Simulation summary

| formula | space group | theory | reflectance at a wavelength of 450 nm [%] | reflectance at a wavelength of 550 nm [%] | reflectance at a wavelength of 633 nm [%] | reflectance at a wavelength of 650 nm [%] |
|---|---|---|---|---|---|---|
| BaZn3F9 | P6/mmm | r2SCAN | 2 | 2 | 2 | 4 |
| Ca2Pd3P4 | I4/mmm | r2SCAN | 42 | 57 | 62 | 63 |
| Zr3Pt3Zn2Al | Amm2 | r2SCAN | 51 | 57 | 57 | 56 |
| Pd5AgZn4 | P4/mmm | r2SCAN | 50 | 57 | 64 | 65 |
| ZrTi2Pd4P4 | Pm | r2SCAN | 49 | 50 | 52 | 53 |
| Sr2Ni2Cu | R-3m | r2SCAN+rVV10 | 42 | 47 | 49 | 50 |
| ScRh4CuIn2 | P4/mmm | r2SCAN | 50 | 55 | 55 | 55 |
| CaLa2Pd4As4 | Pmmm | r2SCAN | 44 | 40 | 40 | 41 |